DFT results

| Crystal | Space group | System | Method | Remark | Result |
|---|---|---|---|---|---|
| tetragonal Ba3Ru2O7 | I4/mmm | - | DFT-r2SCAN | - | atomic volume 14.4 Å³/atom |
| orthorhombic LiGaS2 | - | bands: hse06, direction: fastest, kelvin: 300, field: 100, length: 50, height: 0.55 | ensemble Monte Carlo (on r2SCAN's valleys corrected by HSE06, with an input set by hand) | with an input chosen by hand | electron v_avg from x = 0 to 50 nm under an applied field of 100 kV/cm 0.99 10⁷ cm/s; μe along the field (Monte Carlo) 200 cm²/Vs |